Measurements on Ta2C (P-3m1) find a = 3.1, c = 4.94 Å (CdI2 type (C6)) and a density of 15.1 g/cm³ (298 K).
Task: estimate the GGA-PBEsol result for alpha-Ta2C.
Answer: lattice constant a 3.097 Å, lattice constant c 4.924 Å, density 15.18 g/cm³, mean distance to the nearest neighbour 2.179 Å, shortest distance from C to its first shell of neighbours 2.179 Å and longest distance from C to its first shell of neighbours 2.179 Å